| Crystal | System | Functional | Remark | Harmonic wavenumber [cm-1] |
|---|---|---|---|---|
| adsorbate-free Mo(110) | band of the C-H stretch of CH2 bonded to C and three Mo (the higher in wavenumber of 2 such; one mode per cell) at the reacting site after the step Et* → CH2=CH2* + H* (earlier: Et is adsorbed alone), slab model with a cell area of 1.1 nm² | DFT (PBEsol) | such values missed their lab check in r2SCAN+rVV10; the product may have lower forms | 2931 |